According to r2SCAN with HSE06 band edges, the N_Se defect in silver hexaselenohypodiphosphate [P2_12_12_1] (Wyckoff position 4a at (0.24, 0.2, 0.79), chemical potentials most favourable to the defect) (remark: further charges may be stable) has a formation energy with Fermi level at valence band top (charge 0) of 2.77 eV and a formation energy with Fermi level at valence band top (charge -1) of 3.15 eV.
According to r2SCAN with HSE06 band edges, the v_Ca defect in double perovskite Ba2CaO6Te (under the most favorable growth conditions for the defect) has a formation energy with Fermi level at valence band top (charge -1) of 3.66 eV and a formation energy with Fermi level at valence band top (charge -2) of 4.83 eV.